We ran r²SCAN on an O atom (neighbours Ga at 1.85 Å (which has 4 O), Ga at 1.91 Å (4 O), Zn at 2.11 Å (4 O); 1.55 Å from the defect) at an O vacancy (charge +2; the missing O was bonded to 2 Ga and 2 Zn; nearest metals Ga at 1.8 Å, Ga at 2.0 Å, Zn at 2.1 Å, Zn at 2.6 Å and Zn at 3.4 Å) in amorphous Ga-Zn-O with Ga:Zn = 1:1 (remark: such values missed their lab check; a learned potential made the glass) and found that its quadrupole coupling C_Q of ¹⁷O is 4.92 MHz and its field-gradient asymmetry η is 0.37.
When an O atom (bonded to 3 In; 2.98 Å from the defect) at an O vacancy with one H 2.0 Å away (charge -1; as H on metal; the missing O was bonded to 1 In, 1 Ga and 1 Zn; the metals nearest to the vacant site are Zn at 1.6 Å, Ga at 1.7 Å, In at 2.3 Å, Zn at 3.4 Å and In at 3.4 Å) in In-Ga-Zn oxide (amorphous, 5:1:6 metal atomic ratio) is calculated with r²SCAN (remark: not checked against measurements; a learned potential made the glass; it may ionize in a larger cell; metals trap two of the electrons, and in HSE06 such forms are almost never as stable as charge +1; without the cell's charged background, about 0.2 eV higher per unit of positive charge; with the core hole its sign may differ), the initial-state O 1s binding-energy shift (relative to its element's mean in the defect-free film) is -0.48 eV and the initial-state O 1s binding-energy shift (relative to the same atom without the defect) is -0.21 eV.
We ran r2SCAN with a full core hole on the mean spectrum of 8 random O atoms in amorphous In2O3 (defect-free, quenched sample 7, 1 eV broadening, energy scale calibrated to ZnO's measured peak) (remark: not checked against measurements; a learned potential made the glass) and found that its peak cross-section of the O K-edge absorption (1st of 2 peaks) is 1.03 Mb and its peak cross-section of the O K-edge absorption (2nd of 2 peaks) is 0.74 Mb.
We ran ωB97X-D3(BJ) on the reaction of SiH2I2 with CH3CH(CH3)OH to form SiH2IOCH(CH3)2 and HI in the gas phase and found that its reaction entropy at 298 K and 1 bar is -23.3 J/(mol K) and its zero-point contribution to the reaction enthalpy is -11.0 kJ/mol.
When F out-diffusion at the Rh(110) surface (1.6 F atoms/nm², from its most stable site 2.15 to 4.3 Å deep to that up to 2.15 Å deep) is calculated with r2SCAN+rVV10 + harmonic transition-state theory on rescaled rev-vdW-DF2 geometries and vibrations (remark: not checked against measurements), the log10 of the rate constant in s⁻¹ (200 °C) is 12.6, the log10 of the rate constant in s⁻¹ (300 °C) is 12.7 and the log10 of the rate constant in s⁻¹ (400 °C) is 12.8.
We ran HSE06 on r2SCAN geometries on an extra Mo atom in amorphous sp²-bonded BN (charge +3, Fermi level at mid-gap, mean over cells' lowest sites) (remark: not checked against measurements; the glass is a bond-switching model; the guest binds to a flaw of the glass in some cells; the glass settled further in some cells) and found that its solution energy (against a free Mo atom) is -0.39 eV.
We ran DD-r2SCAN on Ga on Sn's site in rutile SnO2 in P42/mnm (net spin 1 μB at charge 0 and 0 μB at charge -1) (remark: such values missed their lab check) and found that its relaxation energy (charge 0, from the geometry of charge -1) is 1.09 eV, its Huang Rhys factor (charge 0, from the geometry of charge -1) is 33, its effective phonon energy (charge 0, along the 0/-1 configuration coordinate) is 28 meV, its relaxation energy (charge -1, from the geometry of charge 0) is 1.38 eV, its Huang Rhys factor (charge -1, from the geometry of charge 0) is 39 and its effective phonon energy (charge -1, along the 0/-1 configuration coordinate) is 31 meV.
When F-covered HfN(100) at a coverage of 4.9 F atoms/nm², starting from the clean surface (0.81 nm² cell) is calculated with r2SCAN+rVV10 (remark: r2SCAN+rVV10's magnetism here may be an artefact), the mean Bader charge (added F bonded to 1 Hf) is -0.72 e and the mean F-Hf bond length (added F bonded to 1 Hf) is 1.909 Å.
We ran HSE06 on Al on Zr's site next to W on Hf's site in HfZrO4 in Pc (polar orthorhombic phase, Hf and Zr in alternate (001) planes, charge -3, spin 1, about C1 symmetry, nucleus: Zr with 7 O at 2.06 to 2.45 Å and 1 W at 2.77 Å, 2.77 Å from the atom with the most spin) (remark: not checked against measurements) and found that its quadrupole coupling eQVzz/h of ⁹¹Zr is 32.3 MHz and its field-gradient asymmetry η is 0.87.
We ran HSE06 on a Ga dangling-bond centre with two As and one O neighbours near the interface of Al2O3 and cation-terminated In0.5Ga0.5As(001) (0.5 Å into the In0.5Ga0.5As from interface 1, the upper cation-terminated (001) face of In0.5Ga0.5As against Al2O3, total charge 0, reaction: Ga-H + H2O → Ga-OH + H2) (remark: one path at one site in one model; the products have a lower arrangement; not checked against measurements) and found that its reverse barrier is 1.11 eV and its reaction energy (final less initial state) is 0.08 eV.
When a Ti atom (bonded to 4 Cl, and to O and F of the surface) of intact adsorbed TiCl4 on amorphous HfO2 with 6.7 F per nm² (coverage 0.84 per nm²) is calculated with r2SCAN+rVV10 (remark: one small patch, and a learned potential made the glass; the surface is metastable, as it has a lower form; a bond of the surface opens), the shortest bond length Ti-Cl is 2.19 Å, the longest bond length Ti-Cl is 2.48 Å, the bond length Ti-O (to the surface) is 2.05 Å, the bond length Ti-F (to the surface) is 2.23 Å and the height above the adsorbate-free surface's top heavy atom is -1.2 Å.
When a bismuth-for-silicon substitution (Bi_Si) in WSi2 in No. 139 is calculated with r²SCAN (remark: not checked against measurements; may not be converged with the cell's size), the solution energy (against bulk Bi and bulk Si) is 4.71 eV.
When Ga(CH3)3/TaC(100) (clean surface) (coverage 0.78 per nm², intact) is calculated with vdW-DF2 (remark: the same calculation in r2SCAN+rVV10 missed its lab check), the adsorption energy (negative if bound) is -0.61 eV.
When gaseous IrOBr3 (name: tribromooxoiridium) is calculated with binary-encounter-Bethe (BEB) theory on G0W0 levels//ωB97X-D3(BJ) (remark: not checked against measurements), the total electron-impact ionization cross section at 10 eV is 0.0863 Å², the total electron-impact ionization cross section at 12 eV is 1.01 Å², the total electron-impact ionization cross section at 15 eV is 3.75 Å², the total electron-impact ionization cross section at 20 eV is 8.49 Å², the total electron-impact ionization cross section at 30 eV is 14.4 Å² and the total electron-impact ionization cross section at 50 eV is 18.8 Å².
When the reaction Ni(NH3)2* + 2 F* → Ni vacancy + NiF2(NH3)2(g) at a top Ni atom (originally bonded to 5 F) on (110) surface of NiF2 (1.20 nm² cell) is calculated with HSE06-D3(BJ)//r2SCAN+rVV10 (remark: not checked against measurements; a structure isn't fully relaxed; another spin state is close in energy), the desorption energy of the etch product is 4.72 eV.
When the etch step (*O)2SiF2 + Cl2(g) → (*O)SiClF2 + *OCl (Cl2 breaking the Si-O back bond; once the site has reacted with 1 HF) on a-SiO2 with 4.1 surface OH sites per nm² (at the Si that starts bonded to F at 1.57, F at 1.58, O at 1.60 and O at 1.61 Å, whose 1.60 Å bond breaks, 1.45 nm² cell) is calculated with r2SCAN+rVV10 (remark: one patch of a glass that a learned potential made; one site of one small amorphous model; the surface is metastable, as it has a lower form; charges from the smooth valence density), the total Bader charge of the atoms that came from the gas (with the products adsorbed) is -0.53 e.
When a single Ir adatom at an A step (with a square microfacet), with In in every second site of its edge, of Ir(111) is calculated with transition-state theory on r2SCAN+rVV10 (remark: this method missed its lab check on barriers; the adatom is metastable, as it's lower once it enters or rearranges the surface; the added element's arrangement is assumed; the prefactor is assumed, and may be tenfold off), the rate per path of descending the step by exchange (25 °C) is 5.3e+09 s⁻¹, the rate per path of descending the step by exchange (100 °C) is 1.8e+10 s⁻¹ and the rate per path of descending the step by exchange (250 °C) is 7.5e+10 s⁻¹.
We ran r²SCAN on a Ga atom (bonded to 4 O; 3.69 Å from the defect) at an O vacancy holding one H (charge -1; as H on metal; the missing O was bonded to 2 In and 2 Ga; nearest metals Ga at 1.6 Å, Ga at 1.7 Å, In at 2.5 Å, In at 2.9 Å and In at 3.5 Å) in In-Ga-Zn oxide (amorphous, 3:2:1 metal atomic ratio) (remark: not checked against measurements; a learned potential made the glass; metals trap two of the electrons, and in HSE06 such forms are almost never as stable as charge +1; includes a lasting rearrangement of the glass; without the cell's charged background, about 0.2 eV higher per unit of positive charge; with the core hole its sign may differ) and found that its initial-state Ga 1s binding-energy shift (relative to its element's mean in the defect-free film) is 0.28 eV and its initial-state Ga 1s binding-energy shift (relative to the same atom without the defect) is 0.06 eV.
When the reaction of Ti(OH)Cl3 with H2O to form Ti(OH)2Cl2 and HCl in the gas phase is calculated with transition-state theory with Eckart tunneling on PW6B95-D3(BJ)//ωB97X-D3(BJ) (remark: the same calculation in ωB97M-V missed its lab check on rates), the log10 of the rate constant in cm³ molecule⁻¹ s⁻¹ (100 °C, high-pressure limit) is -19.8, the log10 of the rate constant in cm³ molecule⁻¹ s⁻¹ (200 °C, high-pressure limit) is -18.6, the log10 of the rate constant in cm³ molecule⁻¹ s⁻¹ (300 °C, high-pressure limit) is -17.8 and the log10 of the rate constant in cm³ molecule⁻¹ s⁻¹ (400 °C, high-pressure limit) is -17.1.
We ran BEEF-vdW on rev-vdW-DF2 geometries on an ordered monolayer of the thiol C4H10S (R-SH → RS* + ½ H2, R = butyl) on bare β-Mo2N(001) (remark: this kind of calculation missed its lab check; r2SCAN+rVV10's magnetism here may be an artefact) and found that its packing density with the lowest energy per molecule (out of 3.69 and 5.54) is 3.69 molecules/nm².
We ran r2SCAN with HSE06 band edges on an interstitial cobalt atom (Co_i) in PbZrO3 in No. 55 (remark: a lower state may be missing; less sure for a partly filled d or f shell; a charge may not be stable; the host's gap is unsure) and found that its transition level above valence band (-1/-3) is 3.62 eV and its transition level below conduction band (-1/-3) is 0.23 eV.
When the reaction S(g) → S(surface) on S-covered TiN(100) at a coverage of 1.4 S atoms/nm², starting from the clean surface (0.71 nm² cell) is calculated with rev-vdW-DF2//r2SCAN+rVV10 (remark: not checked against measurements; a rebuilt layer, which a real surface needn't reach), the mean reaction energy (from zero up to this coverage) is -3.96 eV.
We ran LAK on r2SCAN geometries on a Ga atom (bonded to 4 O; 2.88 Å from the defect) at interstitial H (charge +1; as a hydroxyl; nearest metals Ga at 2.4 Å, Ga at 2.6 Å, Ga at 2.9 Å, Ga at 2.9 Å and In at 3.1 Å) in amorphous In-Ga oxide (In:Ga = 1:5) (remark: such values missed their lab check; a learned potential made the glass; includes a lasting rearrangement of the glass) and found that its quadrupole coupling C_Q of ⁷¹Ga is 22.0 MHz.
When a free-standing (101) film of 6 cation layers cut from tetragonal (P42/nmc) HfO2 (indexed on a 3.6 × 3.6 × 5.2 Å cell, with 2 H2O taken up on each face, doped with 2 Y for Hf and 1 O vacancy per 45 Å² cell, dopants in the middle layers) is calculated with LDA on r2SCAN+rVV10 geometries (remark: not checked against measurements; the doped film is only metastable), the solution energy (taking up bixbyite Y2O3 and giving off monoclinic HfO2) is -0.480 eV per Y.